Formula	Symmetry	Case	Method	Remark	Result
orthorhombic BN	No. 42	-	r2SCAN+rVV10	-	longest B bond length in the first coordination shell 1.445 Å
Mo6ZnSi	Pm-3	-	PBEsol	-	VRH Poisson's ratio 0.279; polycrystalline longitudinal sound velocity 6.734 km/s; transverse elastic wave velocity in the polycrystal 3.731 km/s; Debye temperature Θ_D from the average sound velocity 507.3 K
Na2AgAsO4	I-4	-	r2SCAN+D3(BJ)	without LO-TO splitting	maximum zone-center phonon frequency (no LO-TO splitting) 789 cm-1
orthorhombic Al3RhRu3Ta	No. 38	-	optB88-vdW	doubtful: it includes the strain energy of another functional's geometry	formation energy from the elements -0.76 eV per atom
rhombohedral AsMg2PS6	No. 146	-	mBEEF	-	electron effective mass 0.80 m₀
orthorhombic BiF5N2	No. 71	-	HSE06+D3(BJ)	doubtful	hole effective mass m_h* harmonically averaged over directions 6.913 m₀
cubic AsIn4P3	No. 221	uniaxially strained by -2% along [110]	PET-OMat-S (machine-learned potential)	without LO-TO splitting	maximum zone-center phonon frequency (no LO-TO splitting) 229 cm-1
B1 AsIn	-	-2% equibiaxial strain in (001)	PBEsol	-	near-Fermi-level density of states (DOS, window half-width ≈ 0.2 eV) 0.540 states/eV per atom; average Fermi velocity 8.551 10⁵ m/s; elastic strain energy 11.31 meV per atom; average of the two in-plane principal stresses (tension taken as positive) -4.124 GPa
Ga3PSb2	Pmm2	-	r2SCAN	without LO-TO splitting	maximum zone-center phonon frequency (no LO-TO splitting) 343 cm-1
hexagonal CaPdTe	No. 187	-	PBEsol	-	elastic modulus C13 24.63 GPa; elastic modulus C33 81.13 GPa; elastic modulus C44 18.03 GPa; unscreened plasma energy averaged over polarisation directions 2.356 eV; ab-plane unscreened plasma frequency 2.464 eV; c-axis Drude plasma frequency 2.124 eV
Ru3Si	Fm-3m	-	PBEsol	-	lowest q = 0 optical phonon frequency ν_opt (minus sign if imaginary) 106.9 cm-1
L12 Al3Ti	No. 221	-	PBEsol	-	near-Fermi-level density of states (DOS, window half-width ≈ 0.2 eV) 0.599 states/eV per atom; average Fermi velocity 5.058 10⁵ m/s
triclinic AsCuO4Pb	No. 2	(001) in-plane biaxial strain of +1.5%, no out-of-plane cell relaxation	PBEsol	-	computed E_g 1.85 eV
trigonal AsCaMoO6	No. 149	with the lattice vectors of BaMoAsO6	r2SCAN	-	near-Fermi-level density of states (DOS, window half-width ≈ 0.2 eV) 0.323 states/eV per atom
LiMgTeI	P3m1	-	PBEsol	-	computed E_g^dir 2.688 eV
tetragonal KO6SrZr2	No. 123	-	optB88-vdW+U	-	near-Fermi-level density of states (DOS, window half-width ≈ 0.2 eV) 0.573 states/eV per atom
tetragonal Al2RhV5	No. 115	-	MACE-MPA-0 (machine-learned potential)	-	arithmetic mean of the Voigt and Reuss shear moduli 61.39 GPa; Young's modulus E in the Hill approximation 161.1 GPa; elastic modulus C11 245.7 GPa; elastic modulus C12 87.28 GPa; elastic modulus C13 87.57 GPa; elastic modulus C33 273.1 GPa
cubic CCu2	No. 225	-	PBEsol+SOC	-	average volume per atom 9.9 Å³/atom
V3Cu2	I4/mmm	at 9 GPa	LDA	-	near-Fermi-level density of states (DOS, window half-width ≈ 0.2 eV) 0.685 states/eV per atom
tetragonal Cs2Na2SeTe	No. 99	-	r2SCAN	-	average volume per atom 37.1 Å³/atom
orthorhombic Ba2Ga4InMgZn2	No. 21	-	MACE-MPA-0 (machine-learned potential)	-	arithmetic mean of the Voigt and Reuss shear moduli 25.55 GPa; Young's modulus E in the Hill approximation 63.22 GPa; max. Γ phonon freq. (computed cell) 220.6 cm-1; mixing energy relative to BaMgZnGa2 and BaInZnGa2 in the I-4m2 structure -5.401 meV per atom; VRH Poisson's ratio 0.237; polycrystalline longitudinal sound velocity 3.640 km/s
tetragonal I3Li2Tl	No. 115	at a pressure of 4 GPa	r2SCAN	-	average volume per atom 29.5 Å³/atom
C49 Si2Zr	-	-1% equibiaxial strain in (001)	r2SCAN	without LO-TO splitting	maximum zone-center phonon frequency (no LO-TO splitting) 457 cm-1
tetragonal Al3BMo8	No. 89	-	BLYP	-	computed E_g 0.00 eV